rev-vdW-DF2 predicts that silicon substituting for carbon in α-niobium subcarbide (space group Pnma) (sublattice concentration 1/8) (remark: doubtful: it includes the strain energy of another functional's geometry) has a ΔE_sub of 3.00 eV.
PET-OMAD-S (machine-learned potential) predicts that tellurium substituting for sulfur (site 4 of 4) in Pb6MgS7 (space group P-1) (sublattice concentration 1/14) has a ΔE_sub of 0.81 eV.